{"formula": "Ag at the [1-100](11-23) STGB in hcp Ru (tilt axis [1-100], boundary plane (11-23))", "case": "replacing Ru at the most compressed boundary site, coverage of one solute atom per 0.83 nm²", "xc": "DFT (r2SCAN)", "remark": "this method missed its lab check", "segregation energy from a substitutional site in bulk Ru (negative if bound) [eV]": -0.17}
{"formula": "Ag at the coincidence interface of Ru(0001) with Ti-terminated TiN(111)", "case": "substituting on the most open Ru site, one solute atom per 1.01 nm², matched at 16:13 surface cells, rotated by 13.9°, TiN strained by 0.3% and 0.3%", "xc": "DFT (r2SCAN)", "remark": "not checked against measurements; an idealized interface, with no sites tried inside the TiN", "segregation energy from a substitutional site in bulk Ru (negative if bound) [eV]": -0.71}